* ZrMo₂O₈ (C2/m), interstitial O: r²SCAN+rVV10 with HSE06 band edges E(0/+1) - E_VBM 1.44 eV, donor ionization energy (0/+1) 2.85 eV, E(-2/0) - E_VBM 2.63 eV, E_CBM - E(-2/0) 1.66 eV
* monoclinic ZrO₂, substitutional Ga impurity at the Zr site complexed with a substitutional Mg impurity at the Zr site: PBE0 (remark: the host may rearrange around Ga_Zr–Mg_Zr(0)) complex binding energy ((Ga_Zr-Mg_Zr)⁰ formed from Ga_Zr⁰ + Mg_Zr⁰, > 0 is attractive) 1.03 eV
* zinc-blende ZnS (F-43m), Al on Zn's site next to Na on Zn's site: DFT-HSE06 complex binding energy ((Al_Zn-Na_Zn)⁰ formed from Al_Zn⁺¹ + Na_Zn⁻¹, > 0 is attractive) 0.50 eV
* RhAs₂ (P2₁/c), H at an interstitial site: r²SCAN with HSE06 band edges (remark: further charges may be stable) E(-1/+1) - E_VBM 0.69 eV, E_CBM - E(-1/+1) 0.04 eV